Simulation summary

[r²SCAN-D4//ωB97X-D3(BJ)] CClI + Br⁻ channel of DEA to gaseous CClBrI (remark: not checked against measurements): thermodynamic energy threshold E_thr at 0 K = -0.81 eV
[r²SCAN-D4//ωB97X-D3(BJ)] polar dissociation of an isolated BCl(NH2) molecule to BCl⁺ and NH2⁻ by electron impact (remark: not checked against measurements): thermodynamic energy threshold E_thr at 0 K = 13.34 eV
[CCSD(T)//ωB97X-D3(BJ)] gas-phase dissociative ionization e⁻ + MoOCl(OEt) → MoO(OEt)⁺ + Cl + 2 e⁻ (remark: not checked against measurements; some of this molecule's thresholds have a large triples correction): thermodynamic energy threshold E_thr at 0 K = 11.91 eV
[CCSD(T)//ωB97X-D3(BJ)] the gas-phase dissociative electron attachment e⁻ + Te(iPr)F → Te(iPr) + F⁻ (remark: not checked against measurements; a structure keeps a stray imaginary mode): thermodynamic energy threshold E_thr at 0 K = 0.27 eV
[r²SCAN-D4//ωB97X-D3(BJ)] SiCl2 + O⁻ channel of DEA to gaseous SiOCl2 (remark: not checked against measurements): thermodynamic energy threshold E_thr at 0 K = 4.14 eV
[ωB97M-V//ωB97X-D3(BJ)] gas-phase dissociative ionization e⁻ + IrCp(NCMe) → IrCp + MeCN⁺ + 2 e⁻, NCMe: acetonitrile (remark: not checked against measurements): thermodynamic energy threshold E_thr at 0 K = 13.55 eV
[ωB97M-V//ωB97X-D3(BJ)] gas-phase dissociative electron attachment e⁻ + CoCl(tmeda) → Co(tmeda)⁻ (as loosely held pieces) + Cl, tmeda: tetramethylethylenediamine (remark: not checked against measurements): thermodynamic energy threshold E_thr at 0 K = 5.05 eV
[ωB97M-V//ωB97X-D3(BJ)] gas-phase dissociative ionization e⁻ + n-C3F7 → CF3CF2CF + F⁺ + 2 e⁻, parent molecule: heptafluoropropyl radical (remark: not checked against measurements): thermodynamic energy threshold E_thr at 0 K = 22.16 eV
[r²SCAN-D4//ωB97X-D3(BJ)] dissociative electron ionisation of isolated C2F5CH2OH (products: CF3CF2CH2, OH⁺, 2 e⁻), parent molecule: 2,2,3,3,3-pentafluoro-1-propanol: thermodynamic energy threshold E_thr at 0 K = 16.70 eV
[B2GP-PLYP-D3(BJ)//ωB97X-D3(BJ)] Br⁻ + AlCl⁺ ion-pair channel of gas-phase AlClBr under electron impact (remark: not checked against measurements): thermodynamic energy threshold E_thr at 0 K = 8.24 eV
[r²SCAN-D4//ωB97X-D3(BJ)] gas-phase EI fragmentation SiFBr3 + e⁻ → [SiFBr2]⁺ + Br + 2e⁻ (remark: not checked against measurements): thermodynamic energy threshold E_thr at 0 K = 11.87 eV
[CCSD(T)//ωB97X-D3(BJ)] gas-phase EI fragmentation CH2ClBr + e⁻ → [CH2Br]⁺ + Cl + 2e⁻: thermodynamic energy threshold E_thr at 0 K = 11.90 eV
[ωB97M-V//ωB97X-D3(BJ)] the gas-phase dissociative electron attachment e⁻ + RhO(OH)2 → RhO(OH)⁻ + OH (remark: not checked against measurements; unsure, as CCSD(T) disagrees): thermodynamic energy threshold E_thr at 0 K = 0.51 eV
[ωB97M-V//ωB97X-D3(BJ)] gas-phase dissociative ionization e⁻ + (CF3)2C=CH2 → CF3CCH2 + CF3⁺ + 2 e⁻, parent molecule: hexafluoroisobutene: thermodynamic energy threshold E_thr at 0 K = 13.52 eV
[CCSD(T)//ωB97X-D3(BJ)] gas-phase dissociative electron attachment e⁻ + Sc(vinyl)Cl2 → Sc(vinyl)Cl⁻ + Cl (remark: not checked against measurements; spin-contaminated): thermodynamic energy threshold E_thr at 0 K = 4.39 eV
[r²SCAN-D4//ωB97X-D3(BJ)] gas-phase dissociative ionization e⁻ + AuMe(CNMe) → Au(CNMe) + CH3⁺ + 2 e⁻, CNMe: methyl isocyanide (remark: not checked against measurements): thermodynamic energy threshold E_thr at 0 K = 13.49 eV